{"formula": "the gas-phase ion-pair formation e⁻ + Ge2H4 → GeH2⁺ (as loosely held pieces) + GeH2⁻ + e⁻", "case": "parent molecule: digermene", "xc": "CCSD(T)//ωB97X-D3(BJ)", "remark": "not checked against measurements", "thermodynamic threshold (T = 0 K) [eV]": 9.73}
{"formula": "gas-phase dissociative ionization e⁻ + AlH2(NMe3) → AlH(NMe3)⁺ + H + 2 e⁻", "xc": "ωB97M-V//ωB97X-D3(BJ)", "remark": "not checked against measurements", "thermodynamic threshold (T = 0 K) [eV]": 8.66}